DFT results

r²SCAN with HSE06 band edges run on O3W (space group P2_1/c, monoclinic), B_O defect, occupying 4e with 2 W neighbours at an average 1.91 Å (remark: a lower state may be missing; a further charge may be stable) finished: highest stable charge = 5 e, lowest stable charge = 4 e
DD-RSH-CAM run on 3R-MoS2 (space group R3m, rhombohedral), Nb_Mo defect (remark: this method missed its lab check) finished: highest stable charge = 0.00 e, lowest stable charge = -1 e
DD-RSH-CAM run on BN (space group F-43m), Ge on B's site (remark: a further charge may be stable; this method missed its lab check) finished: highest stable charge = 1 e, lowest stable charge = 0.00 e
r²SCAN with HSE06 band edges run on sapphire (Al2O3), Cr_i defect (remark: a lower state may be missing; the guest may have taken a host atom's site; a further charge may be stable; the carriers may be the host's own; a charge may not be stable) finished: highest stable charge = 4 e
HSE06 run on cristobalite-like GeSe2 (space group I-42d, tetragonal), F_i defect (remark: a lower state may be missing; this method missed its lab check) finished: highest stable charge = 1 e, lowest stable charge = -1 e
HSE06 run on zincblende AsB, Na_i defect (remark: a lower state may be missing; this method missed its lab check) finished: highest stable charge = 1 e, lowest stable charge = 0.00 e
r²SCAN with HSE06 band edges run on zinc-blende CdS (space group F-43m), interstitial Ta (remark: a lower state may be missing; a further charge may be stable) finished: highest stable charge = 5 e, lowest stable charge = 0.00 e
r²SCAN with HSE06 band edges run on HfO4Zr (space group P-1, triclinic), Al_i defect, ordered alloy (remark: a lower state may be missing; a further charge may be stable) finished: highest stable charge = 3 e, lowest stable charge = 1 e
r²SCAN with HSE06 band edges run on sinoite (N2OSi2), Cu_i defect (remark: a lower state may be missing; the carriers may be the host's own; a charge may not be stable; a further charge may be stable) finished: highest stable charge = 2 e
HSE06 run on AsIn4P3 (space group P-43m, cubic), H_P defect, ordered alloy finished: highest stable charge = 2 e, lowest stable charge = 0.00 e
r²SCAN with HSE06 band edges run on zincblende GeSi (space group F-43m, cubic), Cu_Si defect (remark: a further charge may be stable; this method missed its lab check) finished: highest stable charge = 0.00 e
r²SCAN with HSE06 band edges run on 4H-silicon carbide (space group P63mc, #186), Mn incorporated on the C sublattice, Wyckoff 2a site, 4-fold coordinated by Si, mean neighbour distance 1.89 Å (remark: this method missed its lab check) finished: highest stable charge = 2 e, lowest stable charge = -1 e
HSE06 run on tetragonal BaTiO3 (space group P4mm), interstitial N (remark: the perfect host is probably unstable at 0 K; a lower state may be missing; a further charge may be stable; this method missed its lab check) finished: highest stable charge = 3 e, lowest stable charge = -1 e
HSE06 run on zincblende InP (space group F-43m, cubic), Li_In defect (remark: a further charge may be stable) finished: highest stable charge = 0.00 e, lowest stable charge = -2 e
DD-RSH-CAM run on cubic O3Sc2 (space group Ia-3, cubic), Mg_i defect (remark: a lower state may be missing; the carriers may be the host's own; a further charge may be stable; this method missed its lab check) finished: highest stable charge = 2 e, lowest stable charge = 0.00 e
r²SCAN with HSE06 band edges run on ZrO2 (space group P42/nmc), interstitial Na (remark: a lower state may be missing; a further charge may be stable) finished: highest stable charge = 1 e, lowest stable charge = 0.00 e
DD-RSH-CAM run on 2H-S2W, H_S defect (remark: this method missed its lab check) finished: highest stable charge = 1 e, lowest stable charge = -1 e
DD-RSH-CAM run on orthorhombic O3PbZr, Sn_Pb defect, Wyckoff site 4g, coordinated by 4 O atoms, average bond length 2.50 Å finished: highest stable charge = 2 e
r²SCAN+rVV10 with HSE06 band edges run on α-Sb2Te3, Cu_i defect (remark: a lower state may be missing; this method missed its lab check) finished: highest stable charge = 1 e, lowest stable charge = 0.00 e
r²SCAN with HSE06 band edges run on bixbyite O3Y2, As_Y defect, lattice site of multiplicity 8 and Wyckoff letter a, bonded to 6 O, bond lengths averaging 2.28 Å finished: highest stable charge = 2 e, lowest stable charge = -2 e
DD-RSH-CAM run on inverse spinel O4SnZn2 (space group P4_122, tetragonal), Bi_Zn defect, substitutional on Wyckoff letter c (multiplicity 4), oxygen coordination number 4, mean neighbour distance 1.99 Å (remark: a further charge may be stable; the carriers may be the host's own; a charge may not be stable) finished: highest stable charge = 3 e
r²SCAN+rVV10 with HSE06 band edges run on monoclinic As2Te3, Zr_As defect, 4i site, CN = 6 (Te), mean d = 2.87 Å (remark: a charge may not be stable; a further charge may be stable; this method missed its lab check) finished: highest stable charge = 1 e, lowest stable charge = -1 e
DD-RSH-CAM run on zincblende BP, W_B defect finished: highest stable charge = 1 e, lowest stable charge = -1 e
r²SCAN+rVV10 with HSE06 band edges run on sphalerite TeZn, Au_Zn defect (remark: this method missed its lab check) finished: highest stable charge = 0.00 e, lowest stable charge = -1 e